Computed values

CaGeO3 (No. 63), put: Y, on: Ca, density: saturated, kelvin: 300, level: hse06-edges by py-sc-fermi, on r2SCAN's energies with HSE06's band edges => common logarithm of the dissolved donor density N_D in atoms per cubic centimetre 19.2
Hf4AlN2 (No. 63), (023) face by r²SCAN => E_vac − E_F 3.54 eV
Bi2TeO6 (No. 64), (111) face by r²SCAN => E_surf 0.94 J/m^2
ScZr2Ni (No. 63), (010) face, no spin by r²SCAN => E_vac − E_F 3.94 eV